Calculated properties

compound  symmetry  system  theory  remark  E − E(P3m1 order, 40% unlike pairs) [meV per atom]
trigonal Mg2CdZnO4  No. 156  P3m1 chemical order, 10% hetero-pairs  revPBE  doubtful: it includes the strain energy of another functional's geometry  5.874